Calculated properties

When K3Ag2Zr4F23 (#14) is calculated with DFT (r2SCAN), the m(Ag) is 0.59 Bohr magnetons.